{"formula": "Li3Cu2Zn4(0001) surface", "sg": "No. 164", "xc": "DFT (r2SCAN)", "surface energy σ [J/m^2]": 0.79}
{"formula": "Ni3Ge4(100) surface", "sg": "No. 12", "case": "spin polarisation off", "xc": "DFT (r2SCAN)", "surface energy σ [J/m^2]": 1.30}
{"formula": "Ti2GeO6(110) surface", "sg": "No. 60", "xc": "DFT (r2SCAN)", "surface energy σ [J/m^2]": 1.06}
{"formula": "TaW2B(010) surface", "sg": "No. 63", "xc": "DFT (r2SCAN)", "surface energy σ [J/m^2]": 3.46}